Calculated properties

| compound | space group | system | functional | E_f [eV atom⁻¹] | observed |
|---|---|---|---|---|---|
| iron diboride | Pmmn | - | DFT (r2SCAN) | -0.1 | - |
| HfPd2Ag3 | P4/mmm | - | DFT-PBEsol | -0.4 | - |
| CaPd5 | P6/mmm | - | DFT (r2SCAN) | -0.4 | - |
| Sr₃AuSi₅ | P6̄2m | - | DFT (r2SCAN) | -0.6 | - |
| vanadium oxysulfate | P2₁/c | - | DFT (r2SCAN) | -1.9 | VO(SO4) (phase not stated): formation enthalpy = -312.5 kcal/mol (298 K) |
| ScV5C6 | C2/m | - | DFT (r2SCAN) | -0.5 | - |
| Ag₂GeTe₃ | Cc | - | DFT (r2SCAN) | -0.1 | - |
| Mg₂W₃O₈ | R3m | - | r2SCAN+U | -2.2 | - |
| MgPdCu₂AgBi | Cm | - | DFT (r2SCAN) | -0.1 | - |
| Li₂PtSi | F4̄3m | - | DFT (r2SCAN) | -0.7 | - |
| TiPt₅Cd₂ | P4/mmm | - | DFT (r2SCAN) | -0.7 | - |
| BiIr2Te3 | P-3m1 | - | r2SCAN+rVV10 | -0.2 | - |
| CsAgGe₂Cl₆ | Pa3̄ | - | DFT (r2SCAN) | -1.2 | - |
| ReP₃ | Pnma | - | DFT (r2SCAN) | -0.4 | - |
| WFe7Al12Si10 | R3 | - | DFT (r2SCAN) | 0.0 | - |
| SiP₂S₆ | R3 | - | r2SCAN+rVV10 | -0.4 | - |
| Tl₂HgS₂ | P1̄ | - | DFT (r2SCAN) | -0.3 | - |
| GeV(BO₃)₂ | R3̄ | - | r2SCAN+U | -2.4 | - |
| LaCoGe | P6̄2m | - | DFT (r2SCAN) | -0.4 | - |
| CdZnTeS | Cc | - | hybrid DFT (HSE06) | -0.7 | - |
| Pb2GeTa4O13 | P1 | - | DFT (r2SCAN) | -2.6 | - |
| Mg₂AlTi₉N₁₂ | P2/m | - | DFT (r2SCAN) | -1.8 | - |
| Cu₂MgNb₂O₈ | C2/m | - | r2SCAN+U | -2.3 | - |
| Sc₂MgZrB₄N₂ | R3̄m | - | DFT (r2SCAN) | -1.2 | - |
| MgTe₉ | C2 | - | r2SCAN+rVV10 | -0.2 | - |
| Ag3Sn5P6 | I-43m | - | DFT (r2SCAN) | 0.0 | - |
| BaAg4Cd | P-6m2 | - | DFT (r2SCAN) | -0.2 | - |
| Cs2Pt3SnTe6 | R-3m | - | r2SCAN+rVV10 | -0.6 | - |
| CaSi₇As₂ | Amm2 | - | DFT (r2SCAN) | -0.2 | - |
| YIn₂Ga₃O₉ | P6₃cm | - | DFT (r2SCAN) | -2.3 | - |
| In₂SnTa₂O₆ | C2/m | - | hybrid DFT (HSE06) | -2.0 | - |
| Li₃TaZn₂As₄ | P4̄2m | spin polarization neglected | HSEsol | -0.6 | - |